Simulation summary

Crystal; Case; Method; Remark; Bond distance R(F–Xe) [Å]; Fluorine–hafnium bond distance to the surface [Å]; Δz above the uppermost heavy atom of the adsorbate-free surface [Å]
clean m-HfO₂(001); F atom (bonded to Xe, and to Hf of the surface) of intact adsorbed XeF2, coverage 0.95 per nm²; r²SCAN+rVV10; "the surface is metastable, as it has a lower form; at best metastable, as a reacted form is lower"; 2.11; 2.22; 1.2